At the r²SCAN+rVV10 level, monoclinic Ca1 La2 Se4 Y1 (P2/m) shows a cell volume per atom of 26.2 Å^3/atom. According to r²SCAN+rVV10, monoclinic Ac4 Bi2 N2 S1 (C2/m) has a ρλ along the worst axis of 383 ×10⁻¹⁶ Ω m². At the r²SCAN level, RhPdPt2 (R-3m) shows a magnetization of 0.45 T and a spin polarization ratio at the Fermi level of 3 %. At the r²SCAN level, alpha-LiUO2(PO4) (P-1) shows a computed direct gap E_g^dir of 2.50 eV and a computed band gap including spin-orbit coupling of 2.26 eV. According to r²SCAN+U, orthorhombic Cu1 F8 Ni2 Sr1 (Cmmm) has a shortest Cu–F distance of 1.93 angstrom, a shortest Ni–F distance of 2.00 angstrom and a shortest Sr–F distance of 2.34 angstrom. At the r²SCAN level, hexagonal Al3 Rh1 Ta2 (P63/mmc) shows an interband part of Im ε(ω) at a photon energy of 0.5 eV of 47, an interband part of Im ε(ω) at a photon energy of 0.75 eV of 37, an interband part of Im ε(ω) at a photon energy of 1 eV of 36, an interband part of Im ε(ω) at a photon energy of 1.25 eV of 34, an interband part of Im ε(ω) at a photon energy of 1.5 eV of 28 and an interband part of Im ε(ω) at a photon energy of 2 eV of 18. According to r²SCAN, Zr8Ta (I4/mmm) has an ε′(633 nm) of -6.0 and an optical dielectric constant (imaginary part, 633 nm) of 18. At the r²SCAN level, tetragonal Sc1 Y1 Zn1 (P4/nmm) shows a formation energy from the elements of -0.24 eV per atom.